Computed values

Cu3Mg2P (R-3m) by LDA (VWN) -> mean density of states in a window of roughly ±0.2 eV centred on EF 0.264 states/eV per atom